Compound, Symmetry, Method, Volume [Å³/atom]
Zn2HfO4, P4122, r²SCAN, 12
TiCu₄As₂P₂, "R-3m, no. 166", r2SCAN+rVV10, 16